Ga2Si3Sr3 [Cmcm]
functional: r²SCAN
mean net atomic charge of Sr from Bader analysis: 1.32 e
mean net atomic charge of Ga from Bader analysis: -0.58 e
mean net atomic charge of Si from Bader analysis: -0.94 e

Au2Ca2Sn3 [C2/m]
functional: r²SCAN
mean net atomic charge of Ca from Bader analysis: 1.41 e
mean net atomic charge of Au from Bader analysis: -1.25 e
mean net atomic charge of Sn from Bader analysis: -0.11 e

C2FeNp [Amm2]
functional: r²SCAN
mean net atomic charge of Np from Bader analysis: 1.68 e
mean net atomic charge of Fe from Bader analysis: 0.43 e
mean net atomic charge of C from Bader analysis: -1.05 e

Al7La2Ni [I41md]
functional: r²SCAN
mean net atomic charge of La from Bader analysis: 1.36 e
mean net atomic charge of Ni from Bader analysis: -2.84 e
mean net atomic charge of Al from Bader analysis: 0.02 e

AlIn2Mg9 [P4/mmm]
functional: r²SCAN
mean net atomic charge of Mg from Bader analysis: 1.16 e
mean net atomic charge of In from Bader analysis: -3.27 e
mean net atomic charge of Al from Bader analysis: -3.88 e

Cl6GeTlY [P312]
functional: r2SCAN+rVV10
mean net atomic charge of Tl from Bader analysis: 0.79 e
mean net atomic charge of Y from Bader analysis: 2.17 e
mean net atomic charge of Ge from Bader analysis: 1.20 e
mean net atomic charge of Cl from Bader analysis: -0.69 e

NaSSeTa [P63mc]
functional: r²SCAN
mean net atomic charge of Na from Bader analysis: 0.84 e
mean net atomic charge of Ta from Bader analysis: 1.53 e
mean net atomic charge of Se from Bader analysis: -1.11 e
mean net atomic charge of S from Bader analysis: -1.26 e

C11H18N4O5SZn [P-1]
functional: r2SCAN+rVV10
mean net atomic charge of N from Bader analysis: -0.86 e
mean net atomic charge of H from Bader analysis: 0.17 e
mean net atomic charge of Zn from Bader analysis: 1.34 e
mean net atomic charge of C from Bader analysis: 0.17 e
mean net atomic charge of O from Bader analysis: -1.38 e
mean net atomic charge of S from Bader analysis: 4.06 e

Ga6InMg [P4/mmm]
functional: r²SCAN
mean net atomic charge of Mg from Bader analysis: 1.56 e
mean net atomic charge of In from Bader analysis: 0.23 e
mean net atomic charge of Ga from Bader analysis: -0.30 e

ZrAgAl2 [P4/mmm]
functional: r²SCAN
mean net atomic charge of Zr from Bader analysis: 1.12 e
mean net atomic charge of Ag from Bader analysis: -1.16 e
mean net atomic charge of Al from Bader analysis: 0.02 e

ClCo2La2 [P-6m2]
functional: r²SCAN
mean net atomic charge of La from Bader analysis: 1.36 e
mean net atomic charge of Co from Bader analysis: -0.92 e
mean net atomic charge of Cl from Bader analysis: -0.89 e

FrPd2Sb [Pmmn]
functional: r2SCAN+rVV10
mean net atomic charge of Fr from Bader analysis: 0.72 e
mean net atomic charge of Pd from Bader analysis: -0.41 e
mean net atomic charge of Sb from Bader analysis: 0.10 e

La2NiScO6 [P21/c]
functional: r2SCAN+U
mean net atomic charge of La from Bader analysis: 2.14 e
mean net atomic charge of Ni from Bader analysis: 1.47 e
mean net atomic charge of Sc from Bader analysis: 2.04 e
mean net atomic charge of O from Bader analysis: -1.30 e

KLiO [Pnma]
functional: r²SCAN
mean net atomic charge of K from Bader analysis: 0.78 e
mean net atomic charge of Li from Bader analysis: 0.86 e
mean net atomic charge of O from Bader analysis: -1.64 e

CrO2Sn [R-3m]
functional: r2SCAN+U
mean net atomic charge of Cr from Bader analysis: 1.85 e
mean net atomic charge of Sn from Bader analysis: 0.69 e
mean net atomic charge of O from Bader analysis: -1.27 e

Ir3Se4Te2 [C2/m]
functional: r²SCAN
mean net atomic charge of Ir from Bader analysis: 0.02 e
mean net atomic charge of Te from Bader analysis: 0.32 e
mean net atomic charge of Se from Bader analysis: -0.18 e

CaCm2S4 [I-42d]
functional: r²SCAN
mean net atomic charge of Ca from Bader analysis: 1.52 e
mean net Bader charge per curium atom: 1.85 e
mean net atomic charge of S from Bader analysis: -1.30 e

Li2PbS4Si [I-42m]
functional: r²SCAN
mean net atomic charge of Li from Bader analysis: 0.89 e
mean net atomic charge of Pb from Bader analysis: 1.16 e
mean net atomic charge of Si from Bader analysis: 2.71 e
mean net atomic charge of S from Bader analysis: -1.41 e

Bi2Pd3Se2 [I213]
functional: r²SCAN
mean net atomic charge of Pd from Bader analysis: -0.18 e
mean net atomic charge of Bi from Bader analysis: 0.63 e
mean net atomic charge of Se from Bader analysis: -0.36 e

BaGaNiPd [R3m]
functional: r²SCAN
mean net atomic charge of Ba from Bader analysis: 1.21 e
mean net atomic charge of Ni from Bader analysis: -0.39 e
mean net atomic charge of Pd from Bader analysis: -0.86 e
mean net atomic charge of Ga from Bader analysis: 0.04 e

CaYAgTe3 [P21/m]
functional: r2SCAN+rVV10
mean net atomic charge of Ag from Bader analysis: -0.02 e
mean net atomic charge of Ca from Bader analysis: 1.49 e
mean net atomic charge of Y from Bader analysis: 1.85 e
mean net atomic charge of Te from Bader analysis: -1.11 e

F6MnTl [P-1]
functional: r2SCAN+U
mean net atomic charge of Tl from Bader analysis: 2.00 e
mean net atomic charge of Mn from Bader analysis: 2.08 e
mean net atomic charge of F from Bader analysis: -0.68 e

Li4GaRhO6 [C2]
functional: r²SCAN
mean net atomic charge of Li from Bader analysis: 0.90 e
mean net atomic charge of Ga from Bader analysis: 1.96 e
mean net atomic charge of Rh from Bader analysis: 1.76 e
mean net atomic charge of O from Bader analysis: -1.22 e

NaTl2YBr6 [P21/c]
functional: r2SCAN+rVV10
mean net atomic charge of Na from Bader analysis: 0.88 e
mean net atomic charge of Tl from Bader analysis: 0.71 e
mean net atomic charge of Y from Bader analysis: 2.09 e
mean net atomic charge of Br from Bader analysis: -0.73 e